Calculated properties

compound & system & method & remark & result \\
\hline
aqueous oxidation of the Si-Si bond of SiH-Si across the dimer of a nine-atom cage cut from Si(100) and capped with H (a cluster model of silicon) by H2O2 & 3 further explicit waters, etchant at 1 mol/L, multistep oxidation & ωB97M-V/SMD//B3LYP-D4 & this method missed its lab check; the change with temperature is unreliable & overall free-energy barrier ΔG‡ (80 °C, largest climb from the reactants or any earlier minimum) 130.2 kJ mol⁻¹; lg(k/s⁻¹) per bond from Eyring theory at 80 °C and c(etchant) = 1 mol/L -6.4 \\
two-atom system of uncharged Rb and Te in free space & lowest electronic state found, spin-unrestricted & scalar-relativistic r2SCAN & - & expectation value of S² at a separation of 2.2 Å 0.76; expectation value of S² at a separation of 2.4 Å 0.76; expectation value of S² at a separation of 2.6 Å 0.76 \\
a-InGaZnO4 (cooling rate 270 K/ps) & In atom (bonded to 6 O; 2.59 Å from the defect) at interstitial H (charge -1; as a hydroxyl; nearest metals In at 2.6 Å, In at 2.7 Å, Ga at 2.8 Å, In at 2.8 Å and In at 3.0 Å) & r2SCAN & not checked against measurements; a learned potential made the glass; metals trap two of the electrons, and in HSE06 such forms are almost never as stable as charge +1; includes a lasting rearrangement of the glass; without the cell's charged background, about 0.2 eV higher per unit of positive charge; with the core hole its sign may differ & initial-state In 1s binding energy relative to the average for indium in the defect-free film 0.10 eV; In 1s binding energy shift in the initial-state approximation, relative to the same atom without the defect 0.59 eV \\
gas-phase ion-pair formation e⁻ + AlCl2(OMe) → AlCl2⁻ + OCH3⁺ (rearranged) + e⁻ & - & CCSD(T)//ωB97X-D3(BJ) & not checked against measurements & thermodynamic energy threshold E_thr at 0 K 9.72 eV \\